{"formula": "Y2Al2C3", "sg": "R-3m", "case": "temperature: 300", "xc": "Boltzmann equation in PET-MAD, on a structure that the potential relaxed and DFT didn't", "MLIP-predicted mean relative line width of the phonon modes at room temperature from the Peierls-Boltzmann equation [%]": 1.09, "off-diagonal fraction κOD/κL at room temperature (phonon Boltzmann transport, MLFF) [%]": 1.40, "four-phonon scattering fraction for heat-carrying phonons at room temperature (BTE, MLIP) [%]": 3.3, "phonon mean free path at which the normalized cumulative κL reaches 0.5 (BTE with an MLFF, T = 300 K) [nm]": 54.3}